Calculated properties

| Formula | System | Method | Remark | Result |
|---|---|---|---|---|
| gaseous CH3F | name: fluoromethane | binary-encounter-Bethe (BEB) theory on G0W0 levels//ωB97X-D3(BJ) | not checked against measurements | ionization rate constant Kiz for Maxwellian electrons at Te = 2 eV 1.9e-17 m³/s; ionization rate constant Kiz for Maxwellian electrons at Te = 3 eV 2.7e-16 m³/s; ionization rate constant Kiz for Maxwellian electrons at Te = 5 eV 2.7e-15 m³/s; ionization rate constant Kiz for Maxwellian electrons at Te = 10 eV 2e-14 m³/s |
| a-InGaZnO (In:Ga:Zn = 3:1:1) | O atom (bonded to 3 In; 2.74 Å from the defect) at an O vacancy holding one H (charge -1; as H on metal; the missing O was bonded to 2 In and 2 Zn; nearest metals Zn at 1.7 Å, In at 1.9 Å, Zn at 2.2 Å, In at 2.4 Å and Zn at 3.3 Å) | r²SCAN | not checked against measurements; a learned potential made the glass; it may ionize in a larger cell; metals trap two of the electrons, and in HSE06 such forms are almost never as stable as charge +1; without the cell's charged background, about 0.2 eV higher per unit of positive charge; with the core hole its sign may differ | O 1s binding energy shift without final-state effects, relative to the O average in the defect-free film -0.19 eV; defect-induced initial-state shift in the O 1s binding energy of the same atom -0.17 eV |